Simulation summary

Calculations on the Au-Ni compound Au<sub>5</sub>Ni<sub>4</sub> (C2/m, #12) with PET-OMat-S (machine-learned potential) yield a volume of 14.8 A^3/atom.
Calculations on the nickel gallium phosphide Ni<sub>5</sub>GaP (P4/mmm, #123) (biaxial ε<sub>∥</sub> = +1%, (100) plane) with DFT-r2SCAN yield a volume of 11.4 A^3/atom.